Computed values

compound & space group & method & remark & effective mass of electrons [m₀] \\
\hline
SrV2O6 & C2/m & DFT-LDA & doubtful & 5.06 \\
hexagonal FrYO2 & P6_3/mmc, hexagonal & r2SCAN+D3(BJ)-ATM & - & 0.42 \\
Pb3Zn2Te5 & I-4m2 & r2SCAN meta-GGA & - & 1.17 \\
orthorhombic BiAs3S6 & Pmc2_1, orthorhombic & rVV10 & - & 0.37 \\
MgGa2SnO6 & P-3m1 & rVV10 & doubtful: the gap is so narrow that the bands may be inverted & 0.19 \\
tetragonal ordered Ga0.8Al0.2N & I-4, tetragonal & r2SCAN meta-GGA & - & 0.21 \\
Ba2AlVO6 & Fm-3m & AM05 & - & 1.27 \\
monoclinic AlSbSe3 & C2/m, monoclinic & HSE06+D3(BJ) & - & 0.85 \\
tetragonal Mg2SnGeN4 & I-4, tetragonal & DFT (PBEsol) & - & 0.18 \\
monoclinic LaY3In4O12 & Pm, monoclinic & DFT (PBEsol) & - & 0.39 \\
orthorhombic Y2ZrO5 & Cmcm, orthorhombic & r2SCAN+D3(BJ) & - & 0.82 \\
rhombohedral Pb2Cd3STe4 & R3m, rhombohedral & DFT (PBEsol) & - & 0.18 \\